Computed values

With PBEsol, we obtain for CuScB (Cmcm, No. 63) a density of states within about 0.4 eV of the Fermi level of 0.386 states/eV per atom.

Calculations on a substitutional titanium impurity at the hafnium site (site 3 of 3) in InHf5 (P4/mmm, No. 123) (on 1 of 20 sublattice sites) with HSE06 yield a density of states within about 0.4 eV of the Fermi level of 0.723 states/eV per atom.